First-principles data

When BeAl2SiN4 (I-42m) is calculated with AM05 (remark: doubtful), the hole mass (harmonic mean over directions) is 0.722 m_e.
When lanthanum oxide bromide (P4/nmm) is calculated with PBEsol (remark: without LO-TO splitting), the top optical phonon is 444 cm-1.